DFT results

r2SCAN meta-GGA run on HgZnS2 (Pna21) finished: frequency of the most intense IR-active phonon = 217 cm⁻¹, intensity of the strongest IR band = 317 km/mol, total integrated IR intensity = 1264 km/mol, highest polar LO phonon frequency = 329 cm⁻¹
r2SCAN with spin–orbit coupling run on Cu3VSe2S2 (#35), hole carriers (remark: The undoped crystal's own electrons and holes change the coefficient by 10 μV/K or more up to 10¹⁸ per cm³ at 900 K, and the second set's often at heavier doping and lower temperature too. Those values hang on the gap, and on giving electrons and holes the same relaxation time. r2SCAN usually makes a gap too narrow. HSE06 gives these bands a gap of 1.77 eV) finished: maximum S²σ/τ at room temperature = 15 ×10¹⁰ W/(m K² s), maximum S²σ/τ at 600 K = 40 ×10¹⁰ W/(m K² s), maximum S²σ/τ at 900 K = 57 ×10¹⁰ W/(m K² s)
r2SCAN meta-GGA run on Na6Pb3P4S16 (#160) finished: highest polar LO phonon frequency = 568 cm⁻¹
r2SCAN meta-GGA run on Y2Be2GeO7 (#113), at a temperature of 600 K finished: lattice thermal conductivity along the a axis = 2.9 W m-1 K-1, lattice thermal conductivity κ_l in the b direction = 2.9 W m-1 K-1, lattice thermal conductivity along [001] = 3.0 W m-1 K-1
r2SCAN with spin–orbit coupling run on CaGa2TeO6 (#15), hole carriers finished: 300 K Seebeck coefficient when doped to 1e+18 carriers per cubic centimeter = 751 μV K⁻¹, 300 K Seebeck coefficient when doped to 1e+19 carriers per cubic centimeter = 553 μV K⁻¹, 300 K Seebeck coefficient when doped to 1e+20 carriers per cubic centimeter = 355 μV K⁻¹, 300 K Seebeck coefficient when doped to 1e+21 carriers per cubic centimeter = 164 μV K⁻¹
r2SCAN with spin–orbit coupling run on LiAs (lithium arsenide) (#14) (remark: The undoped crystal's own electrons and holes change the coefficient by 10 μV/K or more up to 10¹⁹ per cm³ at 900 K, and the second set's often at heavier doping and lower temperature too. Those values hang on the gap, and on giving electrons and holes the same relaxation time. r2SCAN usually makes a gap too narrow. HSE06 gives these bands a gap of 0.98 eV) finished: undoped Seebeck coefficient at 600 K = 98 μV K⁻¹, undoped Seebeck coefficient at 900 K = 94 μV K⁻¹
PBEsol with spin–orbit coupling run on Hf2SnC MAX phase finished: phonon energy at 50% accumulation of the 77 K electrical resistivity = 14 meV
r2SCAN+rVV10 run on Cs2O2 (cesium oxide) (#71) finished: Cs root mean square displacement (1D RMSD) at 298 K = 0.151 Å, O root mean square displacement (1D RMSD) at 298 K = 0.159 Å
r2SCAN meta-GGA run on La4Ga6O15 (lanthanum gallium oxide) (#46) finished: electron Fröhlich coupling constant = 2.32, electron polaron binding energy E_p = 118 meV, electron polaron effective mass = 0.62 m0, valence-band Fröhlich constant = 12.4, effective longitudinal optical phonon frequency = 50 meV
r2SCAN with spin–orbit coupling run on PbO2 (lead oxide) (#62) (remark: The undoped crystal's own electrons and holes change the coefficient by 10 μV/K or more up to 10²¹ per cm³ at 300 K, up to 10²¹ at 600 K and up to 10²¹ at 900 K, and the second set's often at heavier doping and lower temperature too. Those values, of which some even have their sign reversed, hang on the overlap, and on giving electrons and holes the same relaxation time. r2SCAN can close a real gap. HSE06 gives these bands a gap of 0.50 eV) finished: undoped Seebeck coefficient at room temperature = -36 μV K⁻¹, undoped Seebeck coefficient at 600 K = -52 μV K⁻¹, undoped Seebeck coefficient at 900 K = -59 μV K⁻¹
r2SCAN+U and HSE06 run on Ba2MnTiO6 (barium manganese titanium oxide) (#166) finished: frequency of the most intense IR-active phonon = 267 cm⁻¹, intensity of the strongest IR band = 4712 km/mol, total integrated IR intensity = 14166 km/mol, highest polar LO phonon frequency = 723 cm⁻¹
r2SCAN+rVV10 run on MnTa2S6 (manganese tantalum sulfide) (#12), at a temperature of 300 K finished: single-grain lattice thermal conductivity κ_l (a axis, 100 nm grain) = 1.0 W m-1 K-1, lattice thermal conductivity along the b axis within a single 100 nm grain = 16 W m-1 K-1, c-axis lattice thermal conductivity of a single 100 nm grain = 4.3 W m-1 K-1
r2SCAN meta-GGA run on BaRuSbO6 (P312), at 600 K finished: median heat-carrier speed in the least thermally conductive direction = 1.6 km s⁻¹, median lifetime of the phonons responsible for heat conduction along the hardest heat-flow direction = 6.0 ps
r2SCAN+rVV10 and r2SCAN run on o-SiP finished: electron Fröhlich coupling constant = 0.126, electron polaron binding energy E_p = 6.6 meV, electron polaron effective mass = 0.59 m0, valence-band Fröhlich constant = 0.166, binding energy E_pol of a hole polaron = 8.8 meV, m_pol (holes) = 0.96 m0
r2SCAN meta-GGA run on RbAlF4 (Pmmn), at 300 K finished: single-grain lattice thermal conductivity κ_l (a axis, 100 nm grain) = 3.8 W m-1 K-1, lattice thermal conductivity along the b axis within a single 100 nm grain = 3.8 W m-1 K-1, c-axis lattice thermal conductivity of a single 100 nm grain = 1.0 W m-1 K-1
r2SCAN meta-GGA run on Ba2Ag2TeSeF2 (#99) (remark: without LO-TO splitting) finished: maximum zone-center phonon frequency (no LO-TO splitting) = 255 cm⁻¹